Computed values

La3KTe4 (R-3m), (0001) facet
functional: r2SCAN+rVV10
work function Φ: 1.0 eV

Nd2Ni2In (I41/amd), (107) surface, no spin
functional: DFT-r2SCAN
work function Φ: 3.5 eV

IrNi (Pnma), (100) facet
functional: DFT-r2SCAN
work function Φ: 5.2 eV

hexagonal magnesium diboride, (11-22) facet
functional: DFT-r2SCAN
work function Φ: 3.8 eV

dititanium oxide (Ti2O) (Pnnm), (101) facet
functional: DFT-r2SCAN
work function Φ: 3.2 eV

Sn8BePd39Sc7Si (Imm2), (010) facet
functional: DFT-PBEsol
work function Φ: 4.7 eV

PtTe4 (P2/m), (110) facet
functional: r2SCAN+rVV10
work function Φ: 4.8 eV

Pd3Ni (P4/nmm), (104) facet
functional: DFT-r2SCAN
work function Φ: 5.0 eV

Pt2Ru3 (P6_3/mmc), (0001) facet
functional: DFT-r2SCAN
work function Φ: 5.2 eV

Re3Mo4Ta3Li4N16 (Amm2), (210) facet
functional: DFT-r2SCAN
work function Φ: 4.1 eV

Al3GaCo4 (Im-3m), (211) facet
functional: DFT-r2SCAN
work function Φ: 4.5 eV

AlB2-type vanadium diboride, (11-22) facet
functional: DFT-r2SCAN
work function Φ: 4.7 eV
expt.: VB2 (P6/mmm): work function = 4.03 eV (298 K)

Y2Ge5 (Pmmn), (013) facet
functional: DFT-r2SCAN
work function Φ: 4.2 eV

WZrSi (Pnma), (001) facet
functional: DFT-r2SCAN
work function Φ: 4.2 eV

ZnMnRbAs2 (I-4m2), (001) facet
functional: DFT-r2SCAN
work function Φ: 1.7 eV

NiFeSb6 (Pn-3), (301) facet, non-spin-polarized
functional: DFT-r2SCAN
work function Φ: 4.6 eV

Na2Ba9Sn3O4 (Cmmm), (021) surface
functional: r2SCAN+rVV10
work function Φ: 2.2 eV

NbZr2Ge2 (P4/mbm), (310) facet
functional: DFT-r2SCAN
work function Φ: 4.0 eV

WTi4C4N (C2/m), (31-2) facet
functional: DFT-r2SCAN
work function Φ: 3.6 eV

Zr2Si3 (Pmmn), (001) facet
functional: DFT-PBEsol
work function Φ: 5.3 eV

BaLaPdPt (Pmmn), (001) surface
functional: r2SCAN+rVV10
work function Φ: 2.0 eV

face-centered cubic cobalt, (331) facet
functional: DFT-r2SCAN
work function Φ: 4.6 eV
expt.: Co (fcc, Fm-3m): work function = 5 eV

D022 Ga3Hf (I4/mmm), (112) facet
functional: DFT-r2SCAN
work function Φ: 4.0 eV

La3CSb (P6_3/mmc), (11-20) facet
functional: DFT-r2SCAN
work function Φ: 2.8 eV

Bi2PdRh (P-3m1), (11-20) facet
functional: r2SCAN+rVV10
work function Φ: 4.5 eV

PtIr2Rb2Ge3 (P-42m), (001) facet
functional: DFT-r2SCAN
work function Φ: 1.8 eV

NiCu17P9 (I-4m2), (100) surface, no spin
functional: DFT-r2SCAN
work function Φ: 4.8 eV

Nb2LiS4 (C2/m), (001) facet
functional: r2SCAN+rVV10
work function Φ: 3.6 eV

CrB-type AlHf, (001) facet
functional: DFT-r2SCAN
work function Φ: 3.9 eV

ZnBa4O (Cmcm), (310) facet
functional: DFT-r2SCAN
work function Φ: 2.3 eV

tungsten aluminum boride MAB phase, (111) facet
functional: DFT-r2SCAN
work function Φ: 4.4 eV

ZnIrNbMg (F-43m), (210) facet
functional: DFT-r2SCAN
work function Φ: 3.7 eV